Simulation summary

Crystal	Case	Method	Remark	Average BEC of O along a [e]	Average Z*bb(O) [e]	Mean Z*cc(O) [e]
perovskite BaTiO3 with 1 Bi for Ba and 1 Na for Ba in 8 formula units	lowest arrangement found, stress-free, space group Cm, pseudocubic axes a ≤ b ≤ c	PBEsol on r2SCAN+rVV10 geometries	not checked against measurements; functionals give different space groups	-3.13	-3.13	-2.67
perovskite NaTaO3	(110) film at 0% biaxial strain, space group P-1, pseudocubic axes a ≤ b	PBEsol on r2SCAN+rVV10 geometries	not checked against measurements	-3.12	-3.14	-3.13
Sr4Hf3O10 (Ruddlesden-Popper)	(001)-oriented film under -2% biaxial strain, space group P21/c, axes of the ideal Ruddlesden-Popper cell with a ≤ b	PBEsol on r2SCAN+rVV10 geometries	not checked against measurements; the Ruddlesden-Popper cell can't hold tilts that may lower it	-2.66	-2.66	-2.69